We ran DFT (r2SCAN) on orthorhombic BiCuS3Sr (Pnma) and found that its E_f is -1.07 eV per atom.

We ran DFT (r2SCAN) on tetragonal Ba2CaMg3 (P4/mmm) and found that its E_f is -0.05 eV per atom.